Computed values

[DFT-r2SCAN] LN-type ZnSnO₃: mean energy of the longitudinal polar phonons = 63 meV, electronic permittivity behind the polarons = 4.33, static permittivity behind the polarons = 15.7